First-principles data

Crystal & Symmetry & System & Method & Remark & Reciprocal of the direction-averaged inverse hole effective mass [m₀] \\
\hline
rhombohedral AlInGa2O6 & R3 & in the unit cell of ScInGa2O6 & DFT-PBE & doubtful & 1.835 \\